{"formula": "Li3TiS3I", "sg": "Pm", "xc": "G0W0@r2SCAN", "least direct gap by G0W0 from r2SCAN [eV]": 2.21, "excess of the least direct gap over the band gap by G0W0 from r2SCAN [eV]": 0.00}
{"formula": "3R-WS2", "sg": "R3m", "xc": "r2SCAN+D4", "energy of formation [eV per atom]": -0.92, "experiment": "WS2 (P63/mmc): formation enthalpy -62 kcal/mol (298 K)"}
{"formula": "δ-aluminum oxyhydroxide", "sg": "Pmn21", "xc": "r2SCAN+D4", "net moment [μB per atom]": 0.00}
{"formula": "technetium nickel hydride (TcNiH2)", "sg": "R-3m", "xc": "r²SCAN", "volume [Å³ per atom]": 7.3}
{"formula": "cesium sodium oxide (CsNaO)", "sg": "P4/nmm", "xc": "G0W0@r2SCAN (with r2SCAN's spin-orbit coupling added)", "calculated least direct gap by G0W0 with spin-orbit coupling [eV]": 4.14, "calculated excess of the least direct gap over the band gap by G0W0 with spin-orbit coupling [eV]": 0.03}
{"formula": "Na-Yb-In compound NaYbIn4", "sg": "P-6m2", "xc": "PBE", "net moment [μB per atom]": 0.00}
{"formula": "Ca3GeN3", "sg": "R-3", "xc": "r²SCAN", "mean electron mass [electron masses]": 0.88}
{"formula": "Sr-Ca-Pd compound SrCa3Pd", "sg": "Pm-3m", "xc": "PBEsol", "energy of formation [eV per atom]": -0.29}
{"formula": "LaTeCl", "sg": "P4/nmm", "xc": "r2SCAN+rVV10", "mean linear thermal expansion at 300 K in the full quasi-harmonic approximation by r2SCAN [10⁻⁶/K]": 14.8, "share of the positive part of the expansion at 300 K that modes with a negative Grüneisen parameter cancel, by r2SCAN [%]": 0.0, "adiabatic warming under pressure at 300 K by r2SCAN with dispersion forces [K/GPa]": 8.7}
{"formula": "Ti2B2O", "sg": "P-6m2", "xc": "r²SCAN", "volume [Å³ per atom]": 9.1}
{"formula": "Th-Pb compound ThPb", "sg": "Fm-3m", "xc": "PBEsol", "net moment [μB per atom]": 0.00}
{"formula": "YTe (yttrium monotelluride)", "sg": "P63/mmc", "xc": "PBEsol with the coupling to phonons", "Sommerfeld coefficient γ [mJ/(mol K²)]": 5.29}
{"formula": "silver gallium bromide (AgGaBr4)", "sg": "I41/a", "xc": "r2SCAN+rVV10", "lowest optical vibration [cm⁻¹]": 24, "highest vibration at Γ, with the longitudinal shift [cm⁻¹]": 290, "frequency of Ag in step with its own copies [cm⁻¹]": 84}
{"formula": "NaPb2BiTe4", "sg": "P2/m", "xc": "r2SCAN+rVV10", "net moment [μB per atom]": 0.00}
{"formula": "defect chalcopyrite HgAl2Te4", "xc": "G0W0@r2SCAN (with r2SCAN's spin-orbit coupling added)", "calculated least direct gap by G0W0 with spin-orbit coupling [eV]": 2.05, "calculated excess of the least direct gap over the band gap by G0W0 with spin-orbit coupling [eV]": 0.00}
{"formula": "P2O3S2", "sg": "C2", "xc": "r2SCAN+rVV10", "density [g/cm³]": 2.19, "energy above competing phases [meV/atom]": 16, "cohesive energy [eV/atom]": 4.48}
{"formula": "Li4Be2GeSi", "sg": "P-6m2", "xc": "PBEsol", "phonon-limited resistivity at 300 K along the best direction [μΩ cm]": 16.93, "ratio of the highest to the lowest resistivity by direction": 3.85, "phonon-limited resistivity at 77 K by Ziman's formula [μΩ cm]": 1.68, "rise of the phonon-limited resistivity with temperature at 300 K [% per K]": 0.466, "Drude lifetime of the electrons at 300 K [fs]": 26.8, "plasma energy in PBEsol [eV]": 2.85}
{"formula": "MgZnGeSe4", "sg": "I-4", "case": "temperature: 300, carriers: holes, doping: 19", "xc": "r²SCAN", "share of polar phonons in the pure crystal's scattering of holes at 300 K [%]": 87, "holes' deformation potential [eV]": 0.8, "electronic permittivity, as AMSET was given it": 5.8}
{"formula": "SrMgGe", "sg": "Pnma", "xc": "r²SCAN", "static permittivity": 28.0}
{"formula": "protactinium nitride (PaN2)", "sg": "Fm-3m", "xc": "r²SCAN", "energy of formation [eV per atom]": -1.42}
{"formula": "LiCaAu2", "sg": "Fm-3m", "xc": "r²SCAN", "share of sunlight that a flat surface absorbs [%]": 34, "plasmonic quality −ε1/ε2 at 633 nm": 0.27, "reflectance at 633 nm [%]": 62, "transmittance of daylight through a film 10 nm thick [%]": 24, "contrast of the reflectance between polarisations at 633 nm [points]": 0, "ratio of the second-greatest to the greatest of the three principal plasma energies": 1}
{"formula": "scandium aluminum nitride (Sc2AlN)", "sg": "P63/mmc", "xc": "PBEsol", "phonon-limited resistivity at 300 K along the best direction [μΩ cm]": 20.00, "ratio of the highest to the lowest resistivity by direction": 4.32, "phonon-limited resistivity at 77 K by Ziman's formula [μΩ cm]": 3.70, "rise of the phonon-limited resistivity with temperature at 300 K [% per K]": 0.38, "Drude lifetime of the electrons at 300 K [fs]": 9.9, "plasma energy in PBEsol [eV]": 4.28}
{"formula": "gold scandium telluride (AuScTe)", "sg": "R-3m", "xc": "r²SCAN", "density [g/cm³]": 7.23, "energy above competing phases [meV/atom]": 231, "cohesive energy [eV/atom]": 4.12, "states at Fermi level [per eV per atom]": 0.31}
{"formula": "Li16Nd5S4Cl23", "sg": "F-43m", "xc": "r2SCAN+rVV10", "energy of formation [eV per atom]": -2.20}